Crystal, Symmetry, Case, experimental value, Method, Result
Nb6FePt, No. 200, -, -, r²SCAN+rVV10, crystal density 9.95 g cm⁻³; formation energy with respect to competing phases 22 meV per atom; cohesive energy 6.69 eV atom⁻¹; DOS at EF 0.70 per eV per atom
V12CoAl3, No. 47, -, -, r²SCAN, crystal density 5.87 g cm⁻³; formation energy with respect to competing phases 79 meV per atom; cohesive energy 4.64 eV atom⁻¹; DOS at EF 1.15 per eV per atom
NiTaO4, No. 109, -, -, r²SCAN, crystal density 7.93 g cm⁻³; formation energy with respect to competing phases 55 meV per atom; cohesive energy 6.19 eV atom⁻¹
Ca3Hg2, No. 127, -, -, r²SCAN, crystal density 5.74 g cm⁻³; formation energy with respect to competing phases -1 meV per atom; cohesive energy 1.95 eV atom⁻¹; DOS at EF 0.72 per eV per atom
LaRuSi, No. 129, -, -, r²SCAN, crystal density 6.86 g cm⁻³; formation energy with respect to competing phases -32 meV per atom; cohesive energy 5.81 eV atom⁻¹; DOS at EF 0.73 per eV per atom
MoNiP, P-62m, -, "density = 8.26 g/cm³ (ordered Fe2P (C22) type, measured density)", r²SCAN, crystal density 8.47 g cm⁻³; formation energy with respect to competing phases -43 meV per atom; cohesive energy 5.14 eV atom⁻¹; DOS at EF 0.79 per eV per atom
Cr4Al, No. 87, without spin polarization, -, r²SCAN, crystal density 6.60 g cm⁻³; cohesive energy 3.38 eV atom⁻¹; DOS at EF 0.61 per eV per atom
chalcopyrite ZnGeAs2, I-42d, -, density = 5.32 g/cm³ (chalcopyrite), r²SCAN, crystal density 5.30 g cm⁻³; formation energy with respect to competing phases -61 meV per atom; cohesive energy 3.00 eV atom⁻¹